With rev-vdW-DF2//r2SCAN+rVV10, we obtain for the reaction C2H5O* → C2H4O + H* at a full inhibitor layer of ethanol (bound by EtOH → C2H5O* + ½ H2; 6.7 per nm²) on clean TiN(100) (1.78 nm² supercell) (remark: r2SCAN+rVV10 missed its lab check on layers' densities and losses; other bonds change too; the reference surface relaxed to a lower form) a reaction energy with products adsorbed of 1.43 eV, a reaction energy to the separated products of 2.55 eV and a desorption energy of the gaseous by-product of 1.12 eV.